pristine TiN(100), one impact of a neutral 50 eV Ar atom, 0 K slab, normal-incidence trajectory whose line lies 1.08 Å from N at the top and 1.12 Å from Ti 0.2 Å under the top by r2SCAN molecular dynamics (remark: not checked against measurements; one trajectory, not a mean) => final kinetic energy of the scattered Ar atom 7.13 eV, fraction of incident energy retained by the reflected Ar 14.3 %, angle between the outgoing direction of the reflected Ar and the surface normal 16 degrees, scattering angle θ of reflected argon (from the direction of incidence) 164 degrees